| Formula | Case | Functional | Remark | PE vs. resting slab + distant projectile [eV] |
|---|---|---|---|---|
| clean Si(100) surface with the p(2×2) buckled-dimer reconstruction | one impact of a neutral 25 eV He atom, incident along the normal, on a line that passes 1.79 Å from Si at the top and 0.84 Å from Si 1.4 Å below the top, slab at 0 K, at the moment of the greatest force on the projectile | r2SCAN+rVV10 on r2SCAN geometries | not checked against measurements; one trajectory, not a mean | 16.88 |